Simulation summary

| compound | system | theory | remark | ⁷¹Ga quadrupolar coupling constant C_Q [MHz] |
|---|---|---|---|---|
| amorphous InGaZnO4 of low density (5.53 g/cm³) | Ga atom (bonded to 4 O at 1.79 to 1.89 Å), defect-free, quenched sample 5 | LAK on r²SCAN geometries | such values missed their lab check; a learned potential made the glass | -17.8 |